Relaxed structures from a DFT study of interstitial H in amorphous In-Mg oxide (In:Mg = 5:1)

They can include metastable forms and reference structures, such as a clean host or a free molecule. Learned potentials proposed many of the starting structures, and made any amorphous part.

A periodic cell (HIn50Mg10O85, charge -1), relaxed in r2SCAN:
146
Lattice="12.3236 0 0 0 12.3236 0 0 0 12.3236" pbc="T T T"
O 4.299 5.538 0.136
O 6.4 7.427 0.271
O 8.885 1.701 0.42
O 11.274 6.491 0.358
In 1.057 6.603 0.425
In 6.337 5.299 0.541
O 9.395 8.765 0.569
O 10.792 11.465 0.634
O 3.32 2.871 0.785
O 12.028 3.327 1.151
In 11.806 0.892 1.323
O 1.999 10.201 1.443
O 4.102 0.291 1.549
O 6.423 3.345 1.5
In 12.062 9.811 1.609
Mg 6.019 11.835 1.638
O 1.507 1.244 1.736
O 9.136 5.059 1.76
O 4.069 7.77 1.777
O 8.286 11.656 1.905
O 1.73 5.373 1.96
In 10.029 7.121 2.073
O 0.679 7.854 2.089
In 1.708 3.284 2.275
Mg 6.054 7.912 2.306
O 6.244 9.969 2.285
In 4.743 2.239 2.44
In 3.794 5.747 2.396
In 8.553 9.729 2.508
O 5.963 5.846 2.587
In 8.583 1.22 2.744
In 2.381 11.886 2.716
In 10.847 3.852 2.829
O 0.155 11.521 2.752
O 8.107 7.675 2.857
In 2.547 8.69 2.864
O 6.429 1.013 3.008
O 10.733 1.44 2.999
O 10.592 9.052 3.01
O 3.599 3.845 3.302
In 7.448 4.505 3.262
O 11.063 5.924 3.478
Mg 0.772 6.236 3.591
O 9.011 3.15 3.689
O 0.391 3.681 3.917
O 3.557 10.428 3.932
O 2.809 6.794 4.138
In 5.697 10.283 4.282
In 11.788 0.183 4.418
O 1.113 9.021 4.446
O 5.755 8.165 4.453
O 7.924 9.868 4.559
O 4.213 1.623 4.667
O 6.21 3.575 4.778
O 8.448 0.74 4.935
O 8.341 5.556 4.921
O 1.595 12.306 4.865
In 7.879 7.749 4.982
In 11.413 9.158 5.028
In 6.322 1.455 5.203
Mg 4.143 3.695 5.219
O 10.695 11.035 5.373
In 4.325 7.186 5.542
In 9.561 2.442 5.646
In 10.425 5.934 5.554
O 0.325 6.123 5.648
In 2.18 10.391 5.69
O 6.14 11.668 5.812
O 11.476 1.554 5.935
O 9.956 7.904 5.947
In 0.549 4.005 6.021
In 8.641 11.152 6.005
In 2.756 1.201 6.164
O 10.748 4.063 6.324
O 4.755 5.309 6.299
Mg 1.485 7.573 6.278
O 2.455 3.266 6.391
In 6.938 4.856 6.448
O 3.184 8.746 6.454
O 7.812 2.717 6.802
O 7.346 7.017 6.848
O 0.395 9.189 6.819
O 3.144 11.663 7.174
H 4.99 7.625 7.347
O 5.028 1.691 7.359
O 8.13 9.668 7.529
In 5.201 11.884 7.692
O 9.469 12.122 7.67
In 11.488 0.684 7.824
O 2.465 6.72 7.902
O 1.349 1.229 7.974
Mg 9.182 7.832 7.982
In 6.425 8.55 8.027
O 9.507 5.726 8.226
In 8.209 1.325 8.329
O 0.443 4.226 8.346
Mg 4.372 5.729 8.313
Mg 10.74 4.182 8.454
O 6.31 4.724 8.505
O 10.308 2.214 8.638
Mg 2.016 3 8.578
In 3.428 8.578 8.631
O 5.074 10.012 8.702
In 12.238 9.323 8.776
O 6.87 12.119 8.928
In 5.394 2.869 9.019
O 12.235 11.472 9.017
O 3.577 4.126 9.137
Mg 8.774 10.744 9.149
In 2.138 11.982 9.186
In 1.229 5.926 9.312
O 10.186 9.184 9.389
O 1.974 9.81 9.419
O 7.533 7.665 9.481
In 7.924 5.589 9.571
O 12.185 7.382 9.619
O 4.551 7.183 9.733
O 7.835 2.378 10.042
O 3.993 0.183 10.137
O 9.671 12.14 10.414
O 2.037 2.427 10.64
In 5.651 11.185 10.637
O 10.741 3.947 10.678
In 9.834 1.971 10.754
O 7.637 10.286 10.915
O 5.154 2.783 11.04
O 9.215 6.686 11.028
In 10.843 8.017 11.142
In 11.705 11.561 11.057
O 1.427 5.07 11.234
In 3.433 4.033 11.303
O 1.587 11.876 11.347
In 0.296 3.271 11.43
O 11.718 1.364 11.531
O 7.667 4.567 11.472
In 7.858 8.31 11.465
O 2.288 7.757 11.582
O 4.357 9.794 11.572
O 12.245 9.529 11.735
In 2.215 9.855 11.675
In 4.391 7.663 11.813
In 3.053 1.003 12.031
In 6.941 2.293 11.987
In 9.731 5.012 12.12
O 6.521 0.162 12.151
In 8.647 11.755 12.198

A periodic cell (HIn50Mg10O85, charge -1), relaxed in HSE06:
146
Lattice="12.3236 0 0 0 12.3236 0 0 0 12.3236" pbc="T T T"
O 4.292 5.529 0.129
O 6.392 7.421 0.254
O 8.863 1.674 0.436
O 11.275 6.519 0.354
In 1.054 6.6 0.433
In 6.323 5.291 0.52
O 9.368 8.764 0.579
O 10.815 11.467 0.652
O 3.297 2.847 0.765
O 12.051 3.327 1.177
In 11.822 0.878 1.356
O 2.007 10.202 1.447
O 4.089 0.294 1.544
O 6.411 3.341 1.463
In 12.069 9.812 1.613
Mg 6.012 11.829 1.632
O 9.155 5.064 1.743
O 1.497 1.252 1.823
O 4.079 7.766 1.783
O 8.291 11.638 1.902
O 1.737 5.376 1.963
In 10.022 7.128 2.065
O 0.695 7.861 2.09
In 1.705 3.291 2.299
Mg 6.062 7.903 2.299
O 6.242 9.97 2.298
In 4.737 2.237 2.4
In 3.8 5.751 2.39
In 8.557 9.725 2.523
O 5.976 5.827 2.565
In 8.588 1.206 2.73
In 2.38 11.878 2.724
In 10.854 3.866 2.819
O 0.17 11.496 2.778
O 8.112 7.68 2.87
In 2.553 8.69 2.858
O 6.427 1.026 2.976
O 10.724 1.402 3.01
O 10.599 9.043 3.001
O 3.618 3.84 3.276
In 7.452 4.496 3.256
O 11.065 5.931 3.463
Mg 0.778 6.278 3.582
O 9.025 3.147 3.663
O 0.376 3.674 3.924
O 3.549 10.419 3.931
O 2.834 6.793 4.121
In 5.692 10.26 4.281
In 11.787 0.166 4.429
O 5.758 8.156 4.465
O 1.12 8.991 4.465
O 7.925 9.865 4.573
O 4.205 1.626 4.667
O 6.232 3.558 4.784
O 8.413 0.748 4.934
O 8.333 5.549 4.915
O 1.589 12.288 4.892
In 7.883 7.747 4.985
In 11.419 9.149 5.023
In 6.301 1.432 5.152
Mg 4.149 3.684 5.204
O 10.681 11.011 5.35
In 10.426 5.924 5.521
In 4.32 7.184 5.54
In 9.553 2.442 5.629
O 0.331 6.139 5.631
In 2.187 10.381 5.69
O 6.104 11.665 5.784
O 11.424 1.509 5.947
O 9.97 7.883 5.932
In 0.561 4.045 6.01
In 8.653 11.157 6.005
In 2.752 1.198 6.166
O 10.759 4.064 6.301
O 4.757 5.31 6.285
Mg 1.476 7.589 6.288
O 2.439 3.256 6.372
In 6.94 4.849 6.446
O 3.188 8.74 6.458
O 7.865 2.75 6.835
O 7.36 7.016 6.844
O 0.393 9.208 6.823
O 3.149 11.668 7.176
O 5.019 1.689 7.362
H 5.002 7.627 7.353
O 8.14 9.674 7.529
In 5.207 11.886 7.671
O 9.454 12.135 7.676
In 11.484 0.688 7.844
O 2.448 6.731 7.912
O 1.352 1.223 7.984
Mg 9.189 7.821 7.982
In 6.442 8.557 8.016
In 8.214 1.344 8.347
O 0.435 4.247 8.328
Mg 4.353 5.739 8.308
O 9.502 5.714 8.25
Mg 10.732 4.169 8.439
O 6.304 4.718 8.493
Mg 1.987 3.003 8.584
In 3.436 8.586 8.63
O 10.334 2.206 8.677
O 5.086 10.015 8.681
In 12.248 9.337 8.777
O 6.846 12.153 8.923
In 5.344 2.892 8.99
O 12.234 11.48 9.035
O 3.553 4.133 9.132
Mg 8.797 10.742 9.15
In 2.142 11.978 9.186
In 1.211 5.929 9.31
O 10.202 9.182 9.376
O 1.984 9.815 9.419
O 7.511 7.664 9.486
In 7.908 5.601 9.561
O 12.208 7.408 9.631
O 4.516 7.182 9.737
O 7.888 2.356 10.083
O 3.976 0.174 10.163
O 9.69 12.127 10.441
O 2.019 2.44 10.646
In 5.652 11.184 10.623
O 10.748 3.937 10.723
In 9.854 1.961 10.788
O 7.64 10.288 10.91
O 5.17 2.812 11.007
O 9.226 6.721 11.011
In 10.851 8.033 11.135
In 11.716 11.57 11.079
O 1.421 5.078 11.228
In 3.424 4.026 11.3
O 1.59 11.873 11.355
In 0.296 3.277 11.464
O 7.668 4.61 11.454
In 7.852 8.315 11.465
O 4.358 9.788 11.547
O 11.726 1.366 11.578
O 2.289 7.773 11.632
O 12.24 9.539 11.745
In 2.222 9.86 11.682
In 4.385 7.662 11.812
In 3.053 0.994 12.016
In 6.934 2.272 11.972
O 6.512 0.149 12.145
In 9.719 5.052 12.099
In 8.644 11.75 12.201

A periodic cell (HIn50Mg10O85, charge -1), relaxed in r2SCAN:
146
Lattice="12.3236 0 0 0 12.3236 0 0 0 12.3236" pbc="T T T"
O 4.327 5.496 0.215
O 6.432 7.423 0.267
O 8.896 1.705 0.408
O 11.258 6.489 0.368
In 6.38 5.297 0.542
In 1.041 6.598 0.453
O 9.401 8.74 0.553
O 10.818 11.486 0.608
O 3.233 2.845 0.734
O 12.033 3.347 1.149
In 11.841 0.904 1.348
O 4.101 0.293 1.438
O 2.018 10.178 1.45
O 6.43 3.321 1.463
In 12.071 9.795 1.598
Mg 6.005 11.785 1.59
O 9.098 5.075 1.735
O 4.094 7.76 1.822
O 8.317 11.646 1.889
O 1.747 5.391 1.972
O 1.442 1.295 2.077
In 10.034 7.128 2.091
O 0.632 7.836 2.12
In 1.71 3.318 2.291
Mg 6.077 7.893 2.323
O 6.265 9.947 2.287
In 4.728 2.215 2.363
In 3.813 5.737 2.434
In 8.549 9.727 2.527
O 5.992 5.827 2.592
In 8.574 1.224 2.713
O 0.15 11.491 2.715
In 2.409 11.873 2.688
In 10.852 3.873 2.828
O 6.405 0.958 2.939
O 8.118 7.66 2.897
In 2.526 8.652 2.878
O 10.721 1.451 3.005
O 10.58 9.057 3.001
O 3.627 3.806 3.265
In 7.454 4.505 3.274
O 10.964 5.922 3.547
Mg 0.729 6.151 3.637
O 9.021 3.174 3.685
O 0.405 3.847 3.922
O 3.557 10.426 3.902
O 2.804 6.747 4.167
In 5.671 10.236 4.285
In 11.808 0.159 4.382
O 5.751 8.124 4.442
O 1.115 8.994 4.455
O 4.157 1.533 4.638
O 7.908 9.877 4.574
O 6.217 3.394 4.667
O 8.428 0.729 4.892
O 1.56 12.227 4.878
In 7.858 7.759 4.999
In 11.426 9.125 5.022
In 6.268 1.31 5.119
O 8.182 5.55 5.084
Mg 4.119 3.583 5.17
O 10.709 11.012 5.314
In 9.61 2.396 5.605
In 4.343 7.112 5.579
In 10.365 5.92 5.667
O 0.271 6.158 5.687
In 2.195 10.363 5.692
O 6.114 11.602 5.841
O 11.515 1.531 5.909
In 0.565 4.063 6.046
O 9.951 7.914 5.957
In 8.706 11.178 5.969
In 2.672 1.169 6.12
O 4.788 5.136 6.207
O 10.76 4.028 6.333
Mg 1.498 7.579 6.261
O 2.444 3.235 6.363
In 6.838 4.525 6.395
O 3.188 8.74 6.419
H 7.476 7.386 6.72
O 7.924 2.706 6.807
O 0.388 9.189 6.829
O 3.171 11.681 7.152
O 5.183 1.735 7.333
O 5.177 7.427 7.462
O 8.338 9.727 7.53
O 9.546 12.171 7.629
In 5.197 11.947 7.744
In 11.543 0.715 7.831
O 2.461 6.682 7.834
In 6.585 8.775 7.947
O 1.371 1.231 7.968
O 9.552 5.817 8.113
Mg 9.399 7.96 8.061
In 8.25 1.32 8.328
O 0.479 4.243 8.349
Mg 4.489 5.744 8.307
Mg 10.776 4.199 8.446
Mg 2.067 3.014 8.55
O 6.395 4.698 8.471
In 3.568 8.47 8.587
O 10.347 2.231 8.669
O 5.131 10.031 8.73
In 0.042 9.311 8.818
O 6.959 12.073 8.892
O 12.296 11.472 9.021
In 5.452 2.849 9.061
O 3.673 4.103 9.12
In 2.178 11.936 9.133
Mg 8.888 10.804 9.151
In 1.301 5.952 9.313
O 7.597 7.694 9.365
O 10.288 9.237 9.427
O 2.095 9.764 9.406
In 7.975 5.625 9.502
O 12.211 7.369 9.648
O 4.327 6.995 9.927
O 4.1 0.164 9.961
O 7.806 2.372 10.031
O 9.72 12.181 10.408
O 2.069 2.463 10.572
In 5.724 11.131 10.61
O 10.758 3.965 10.678
In 9.859 1.993 10.766
O 9.256 6.696 10.949
O 7.72 10.265 10.881
O 5.087 2.641 11.08
In 11.776 11.598 11.056
O 1.45 5.091 11.239
In 10.881 8.048 11.172
In 3.451 4.09 11.286
O 1.706 11.919 11.315
In 0.338 3.282 11.424
O 7.666 4.597 11.411
In 7.873 8.285 11.421
O 11.763 1.383 11.557
O 4.428 9.802 11.615
O 2.272 7.809 11.714
O 12.29 9.57 11.721
In 2.282 9.889 11.679
In 3.26 1.06 11.832
In 4.37 7.651 11.897
In 6.949 2.258 11.983
O 6.56 0.121 12.119
In 9.724 5.035 12.101
In 8.704 11.731 12.19

A periodic cell (HIn50Mg10O85, charge -1), relaxed in HSE06:
146
Lattice="12.3236 0 0 0 12.3236 0 0 0 12.3236" pbc="T T T"
O 4.318 5.492 0.198
O 6.428 7.416 0.252
O 8.879 1.671 0.429
O 11.266 6.514 0.367
In 6.362 5.286 0.515
In 1.045 6.596 0.458
O 9.38 8.733 0.564
O 10.835 11.485 0.624
O 3.226 2.824 0.716
O 12.057 3.342 1.176
O 4.088 0.295 1.436
In 11.85 0.89 1.376
O 6.423 3.316 1.418
O 2.023 10.178 1.453
In 12.083 9.794 1.606
Mg 5.996 11.776 1.583
O 9.127 5.076 1.723
O 4.103 7.754 1.825
O 8.323 11.626 1.89
O 1.76 5.385 1.967
O 1.444 1.294 2.107
In 10.03 7.132 2.086
O 0.654 7.836 2.123
In 4.731 2.22 2.309
In 1.713 3.316 2.306
Mg 6.086 7.881 2.317
O 6.264 9.946 2.3
In 3.821 5.738 2.424
In 8.553 9.721 2.544
O 6.007 5.804 2.565
In 8.582 1.208 2.701
O 0.166 11.478 2.734
In 2.405 11.866 2.689
In 10.86 3.89 2.82
O 6.401 0.97 2.904
O 8.127 7.665 2.913
In 2.534 8.649 2.874
O 10.716 1.413 3.016
O 10.59 9.049 2.995
O 3.649 3.797 3.238
In 7.465 4.5 3.27
O 10.969 5.929 3.537
Mg 0.739 6.177 3.624
O 9.038 3.171 3.663
O 0.402 3.847 3.921
O 3.552 10.423 3.898
O 2.832 6.746 4.151
In 5.666 10.211 4.282
In 11.803 0.137 4.394
O 5.754 8.113 4.45
O 1.12 8.985 4.462
O 7.908 9.876 4.588
O 4.144 1.539 4.653
O 6.246 3.374 4.67
O 8.395 0.737 4.897
O 1.55 12.216 4.905
In 7.859 7.761 5.009
In 11.431 9.116 5.02
In 6.239 1.284 5.06
O 8.174 5.545 5.081
Mg 4.123 3.574 5.155
O 10.69 10.988 5.295
In 9.6 2.397 5.59
In 10.367 5.913 5.639
In 4.342 7.108 5.58
O 0.283 6.171 5.67
In 2.205 10.36 5.686
O 6.074 11.6 5.81
O 11.463 1.486 5.919
In 0.578 4.099 6.034
O 9.965 7.896 5.95
In 8.71 11.181 5.974
In 2.66 1.167 6.125
O 4.798 5.132 6.187
O 2.427 3.228 6.348
O 10.777 4.03 6.305
Mg 1.492 7.595 6.272
In 6.839 4.509 6.391
O 3.184 8.739 6.418
H 7.5 7.379 6.729
O 0.385 9.202 6.829
O 7.991 2.756 6.856
O 3.176 11.691 7.158
O 5.194 1.736 7.344
O 5.175 7.437 7.452
O 8.321 9.732 7.534
O 9.524 12.181 7.638
In 5.207 11.953 7.722
In 11.534 0.713 7.846
O 2.448 6.699 7.851
O 1.37 1.226 7.976
In 6.581 8.77 7.966
O 9.548 5.8 8.132
Mg 9.393 7.951 8.064
In 8.249 1.339 8.349
O 0.468 4.263 8.33
Mg 4.478 5.767 8.313
Mg 10.766 4.18 8.425
O 6.385 4.697 8.463
Mg 2.032 3.017 8.557
In 3.564 8.485 8.581
O 10.377 2.22 8.703
O 5.135 10.045 8.715
In 0.042 9.323 8.81
O 6.936 12.107 8.895
In 5.391 2.883 9.03
O 12.292 11.479 9.036
O 3.635 4.127 9.119
In 2.179 11.933 9.134
Mg 8.896 10.803 9.155
In 1.278 5.951 9.309
O 7.591 7.689 9.371
O 10.297 9.232 9.411
O 2.092 9.772 9.403
In 7.968 5.63 9.493
O 12.236 7.398 9.66
O 4.332 7.035 9.919
O 4.072 0.163 10.002
O 7.882 2.357 10.08
O 9.736 12.162 10.434
O 2.049 2.472 10.583
In 5.716 11.136 10.602
O 10.764 3.953 10.723
In 9.881 1.978 10.797
O 9.273 6.729 10.934
O 7.713 10.263 10.883
O 5.115 2.691 11.043
In 11.782 11.601 11.075
O 1.442 5.095 11.232
In 10.889 8.062 11.166
In 3.438 4.08 11.286
O 1.694 11.906 11.319
O 7.676 4.648 11.395
In 7.874 8.286 11.424
In 0.333 3.287 11.456
O 11.772 1.381 11.598
O 4.422 9.804 11.602
O 12.282 9.573 11.739
In 2.283 9.886 11.683
In 3.224 1.043 11.834
O 2.28 7.817 11.751
In 4.372 7.658 11.892
In 6.947 2.229 11.965
O 6.552 0.108 12.116
In 9.717 5.074 12.083
In 8.703 11.723 12.197

A periodic cell (HIn50Mg10O85, charge -1), relaxed in r2SCAN:
146
Lattice="12.3236 0 0 0 12.3236 0 0 0 12.3236" pbc="T T T"
O 4.273 5.508 0.164
O 6.407 7.41 0.229
O 8.905 1.718 0.364
O 11.255 6.497 0.361
In 1.048 6.61 0.427
In 6.318 5.269 0.498
O 9.386 8.776 0.551
O 10.803 11.47 0.613
O 3.338 2.877 0.788
O 12.08 3.39 1.094
In 11.843 0.897 1.268
O 6.446 3.358 1.498
O 2.019 10.24 1.467
O 4.141 0.311 1.635
In 12.085 9.839 1.643
O 1.548 1.22 1.681
O 4.059 7.791 1.722
Mg 6.089 11.913 1.725
O 9.164 5.05 1.752
O 1.744 5.398 1.947
O 8.321 11.693 1.921
In 10.055 7.147 2.095
O 0.674 7.88 2.069
In 1.706 3.298 2.22
Mg 6.065 7.933 2.244
O 6.282 10.024 2.279
In 4.758 2.274 2.431
In 3.801 5.76 2.391
O 5.974 5.853 2.534
In 8.553 9.738 2.505
In 8.68 1.263 2.736
In 10.855 3.875 2.786
O 0.093 11.587 2.765
In 2.375 11.896 2.807
O 10.835 1.628 2.888
O 8.136 7.669 2.856
In 2.562 8.683 2.877
O 10.599 9.092 3.047
O 6.524 1.128 3.077
O 3.577 3.847 3.286
In 7.47 4.574 3.263
O 11.031 5.944 3.528
Mg 0.784 6.099 3.647
O 8.989 3.2 3.736
O 0.427 3.816 3.874
O 3.568 10.431 3.976
O 2.835 6.778 4.144
O 5.739 8.143 4.216
In 5.755 10.305 4.321
In 11.595 0.172 4.427
O 1.122 9.045 4.417
O 7.956 9.856 4.566
O 9.196 0.552 4.721
O 4.158 1.637 4.692
O 6.116 3.721 4.755
O 1.544 12.237 4.899
O 8.252 5.638 5.035
In 7.786 7.78 5.002
In 11.455 9.081 5.077
In 6.257 1.658 5.208
Mg 3.987 3.706 5.22
In 4.5 7.128 5.46
In 9.628 2.412 5.64
In 10.389 5.95 5.604
O 0.32 6.071 5.708
In 2.167 10.312 5.733
O 10.909 10.956 5.657
O 6.604 12.018 5.719
O 11.638 1.636 5.944
In 0.467 3.902 6.016
O 9.89 7.908 6.002
In 8.742 11.14 5.973
In 2.678 1.148 6.171
O 10.69 4.072 6.345
Mg 1.601 7.421 6.332
O 2.374 3.212 6.403
In 6.78 4.906 6.433
O 4.559 5.268 6.354
H 4.476 9.471 6.445
O 5.368 9.943 6.401
O 3.296 8.588 6.468
O 7.776 2.519 6.634
O 6.546 7.132 6.641
O 0.513 9.043 6.84
O 3.191 11.604 7.204
O 5.03 1.672 7.359
In 5.301 11.859 7.403
O 8.18 9.618 7.531
O 9.451 12.095 7.692
In 11.491 0.64 7.793
O 1.367 1.17 8.006
O 2.49 6.706 8.027
O 9.389 5.767 8.126
Mg 9.268 7.931 8.102
In 6.328 8.749 8.065
In 8.124 1.235 8.262
Mg 4.284 5.606 8.335
O 0.387 4.184 8.391
Mg 10.669 4.19 8.441
O 6.313 4.639 8.46
O 10.249 2.196 8.563
Mg 1.974 2.956 8.591
In 3.57 8.495 8.801
In 12.31 9.293 8.779
O 6.736 11.942 8.888
O 12.254 11.434 8.998
In 5.382 2.784 9.058
O 3.562 4 9.134
Mg 8.806 10.712 9.15
In 2.189 11.956 9.218
In 1.158 5.905 9.325
O 7.545 7.692 9.38
O 10.232 9.227 9.426
O 2.039 9.774 9.413
In 7.85 5.618 9.543
O 12.116 7.361 9.619
O 4.597 6.925 9.805
O 7.737 2.261 9.974
O 3.985 0.212 10.261
O 9.652 12.125 10.399
O 10.675 3.949 10.626
In 9.799 1.955 10.677
O 2.009 2.409 10.674
In 5.664 11.286 10.706
O 7.63 10.302 10.926
O 9.207 6.706 10.972
In 11.698 11.547 11.027
O 5.193 2.861 11.076
O 1.412 5.073 11.236
In 10.839 8.051 11.185
In 3.411 4.018 11.295
O 4.358 9.709 11.291
O 1.567 11.85 11.35
In 0.252 3.284 11.369
O 7.676 4.553 11.426
In 7.845 8.314 11.42
O 11.691 1.366 11.478
O 2.283 7.752 11.557
In 2.212 9.843 11.692
In 4.377 7.6 11.822
O 12.266 9.531 11.752
In 6.959 2.305 11.996
In 2.981 0.993 12.122
In 9.715 5.04 12.092
O 6.542 0.185 12.204
In 8.677 11.754 12.213

A periodic cell (HIn50Mg10O85, charge -1), relaxed in HSE06:
146
Lattice="12.3236 0 0 0 12.3236 0 0 0 12.3236" pbc="T T T"
O 4.271 5.494 0.165
O 6.401 7.4 0.213
O 8.881 1.698 0.354
O 11.255 6.517 0.361
In 1.043 6.603 0.439
In 6.311 5.258 0.477
O 9.369 8.769 0.553
O 10.81 11.475 0.622
O 3.331 2.861 0.775
O 12.106 3.399 1.113
In 11.852 0.883 1.285
O 6.44 3.349 1.464
O 2.01 10.236 1.477
In 12.087 9.837 1.646
O 4.133 0.319 1.653
O 1.546 1.218 1.705
O 9.182 5.044 1.737
O 4.067 7.782 1.726
Mg 6.088 11.915 1.73
O 1.756 5.394 1.947
O 8.322 11.683 1.913
In 10.05 7.145 2.091
O 0.683 7.876 2.079
In 1.711 3.3 2.229
Mg 6.069 7.922 2.238
O 6.283 10.03 2.294
In 4.767 2.273 2.41
In 3.811 5.755 2.382
O 5.991 5.829 2.512
In 8.555 9.736 2.509
In 8.678 1.251 2.733
In 10.865 3.871 2.78
O 0.09 11.576 2.781
In 2.369 11.887 2.809
O 10.826 1.622 2.875
O 8.144 7.675 2.856
In 2.563 8.674 2.872
O 10.604 9.081 3.033
O 6.526 1.147 3.078
O 3.597 3.834 3.268
In 7.477 4.564 3.26
O 11.028 5.938 3.518
Mg 0.786 6.139 3.628
O 8.997 3.197 3.725
O 0.425 3.804 3.876
O 3.558 10.417 3.962
O 2.859 6.772 4.113
O 5.743 8.126 4.211
In 5.75 10.282 4.316
In 11.567 0.152 4.427
O 1.129 9.002 4.443
O 7.955 9.849 4.568
O 9.201 0.542 4.701
O 4.163 1.651 4.735
O 6.135 3.727 4.772
O 1.553 12.22 4.901
O 8.246 5.641 5.028
In 7.79 7.78 4.991
In 11.457 9.069 5.071
In 6.258 1.661 5.218
Mg 3.987 3.701 5.214
In 4.48 7.146 5.451
In 9.633 2.396 5.628
In 10.383 5.936 5.58
O 10.871 10.925 5.616
O 0.324 6.093 5.689
In 2.177 10.309 5.721
O 6.598 12.016 5.705
O 11.607 1.583 5.954
In 0.486 3.957 6.006
O 9.9 7.885 5.985
In 8.732 11.142 5.969
In 2.655 1.147 6.169
O 10.707 4.064 6.32
O 4.544 5.291 6.344
Mg 1.581 7.457 6.345
O 2.359 3.207 6.392
In 6.748 4.955 6.414
H 4.479 9.48 6.447
O 5.358 9.954 6.379
O 3.29 8.592 6.454
O 7.807 2.456 6.628
O 6.553 7.148 6.625
O 0.505 9.079 6.849
O 3.198 11.62 7.2
O 5.08 1.673 7.386
In 5.303 11.864 7.386
O 8.181 9.616 7.534
O 9.445 12.092 7.693
In 11.487 0.645 7.816
O 1.377 1.167 8.02
O 2.467 6.732 8.033
O 9.41 5.761 8.142
Mg 9.27 7.931 8.104
In 6.332 8.755 8.061
In 8.114 1.214 8.275
Mg 4.238 5.629 8.331
O 0.391 4.213 8.374
Mg 10.678 4.178 8.432
O 6.336 4.652 8.433
O 10.271 2.189 8.591
Mg 1.957 2.962 8.598
In 3.598 8.515 8.809
In 0 9.306 8.788
O 6.708 11.93 8.89
In 5.382 2.832 9.037
O 12.254 11.444 9.017
O 3.554 4.005 9.128
Mg 8.823 10.7 9.153
In 2.196 11.956 9.226
In 1.15 5.918 9.33
O 7.539 7.687 9.379
O 10.247 9.222 9.416
O 2.053 9.782 9.421
In 7.863 5.628 9.531
O 12.145 7.391 9.645
O 4.539 6.91 9.826
O 7.763 2.243 9.982
O 3.963 0.192 10.307
O 9.663 12.116 10.414
In 9.807 1.95 10.691
O 1.995 2.424 10.683
O 10.681 3.942 10.658
In 5.655 11.276 10.711
O 7.63 10.299 10.933
O 5.214 2.899 11.046
O 9.22 6.73 10.963
In 11.702 11.557 11.044
O 1.408 5.079 11.229
In 10.842 8.067 11.186
In 3.409 4.012 11.292
O 4.354 9.706 11.306
In 0.251 3.29 11.397
O 7.681 4.587 11.407
In 7.84 8.312 11.418
O 1.561 11.847 11.361
O 11.689 1.373 11.51
O 2.277 7.769 11.615
In 2.214 9.848 11.701
In 4.366 7.593 11.828
O 12.256 9.542 11.767
In 6.95 2.285 11.977
In 2.961 0.988 12.13
In 9.71 5.069 12.078
O 6.528 0.175 12.203
In 8.671 11.755 12.212
